Calculated properties

When solid Zn(C18H24N3)2 (C18H24N3 has SMILES CC(C)(C)c1cccc([N-]c2cccc(C(C)(C)C)n2)n1) (molecular crystal, space group P21, 4 formula units per primitive cell) is calculated with rev-vdW-DF2, the average Zn-N bond distance is 2.041 Å, the closest intermolecular H···H contact is 2.05 Å, the minimum intermolecular C–H distance is 2.65 Å and the minimum intermolecular N–H distance is 2.61 Å.